DFT results

formula, case, functional, remark, "formation energy of the added H (relative to H2 at 0 K, uncorrected) [eV]", number of electrons that the defect gives the bottom electrode's own atoms (Bader), number of electrons that the defect gives the top electrode's own atoms (Bader), Bader charge of the added H [e], depth of the added H past the electrode's first metal plane [Å]
short-circuited Ru(0001)/Hf0.5Zr0.5O2(111)/Ru(0001) capacitor with a polar Pca2_1 film, "6 cation planes thick, ordered alloy, hcp Ru strained to fit the film, abrupt single-domain model, polarization counted from cubic fluorite, polarized from bottom to top, with one added H atom in the top electrode, one per 45 Å², neutral cell", r2SCAN+rVV10, not checked against measurements, 0.13, 0.01, -0.18, -0.18, 0.70